Simulation summary

the reaction CH3CCHC* → CH2CCHC* + H* on Ru(10-15); harmonic transition-state theory on optB88-vdW//rev-vdW-DF2 (remark: the same calculation in rev-vdW-DF2 missed its lab check on barriers); log10 of the rate constant of the forward reaction in s⁻¹ at 200 °C 7.6; log10 of the rate constant of the forward reaction in s⁻¹ at 300 °C 8.5; log10 of the rate constant of the forward reaction in s⁻¹ at 400 °C 9.1; common logarithm of the rate constant of the back reaction in s⁻¹ per site, at 300 °C and unit coverages 7.4
PH(a) → H(a) + P(a) dissociation step on the Mo(110) facet; harmonic transition-state theory on rev-vdW-DF2 (remark: this method missed its lab check on barriers); log10 of the rate constant of the forward reaction in s⁻¹ at 200 °C 12.0; log10 of the rate constant of the forward reaction in s⁻¹ at 300 °C 12.2; log10 of the rate constant of the forward reaction in s⁻¹ at 400 °C 12.3; common logarithm of the rate constant of the back reaction in s⁻¹ per site, at 300 °C and unit coverages 5.3